1. AlIn3Sc2N6 (Pm), under uniaxial strain of -1% in the [100] direction: HSE06 theoretical band gap 2.86 eV
2. AgAu3O2 (R-3m), +0.75% biaxial strain in the (0001) plane: revPBE hole mass (harmonic mean over directions) 0.450 m_e, energy relative to the unstrained cell 0.578 meV/atom, mean in-plane stress, positive in tension 0.583 GPa
3. SrCaTi2O6 (P4/mmm), at 8 GPa: HSE06 theoretical smallest direct gap 3.788 eV
4. AlN (Fm-3m), ε_biax = +1.6% in the (111) plane: GLLB-SC theoretical band gap 7.18 eV; vs lab value: unstrained AlN (P63mc): band gap 6.02 eV
5. ScHfFe4 (F-43m): rev-vdW-DF2 theoretical band gap 0.00 eV
6. spinel AlV2O4 (Fd-3m), +2.25% [110]/[001] shear strain: PBE theoretical band gap 0.00 eV
7. ordered Co2Hf0.5Zr0.5Si2 (C2/m), ε_biax = -1.6% in the (001) plane: PBEsol volume 12.9 Å³ per atom
8. ordered Ga0.5Al0.5 (R-3m), ε_biax = -3% in the (10-10) plane: MACE-MPA-0 (machine-learned potential) volume 17.0 Å³ per atom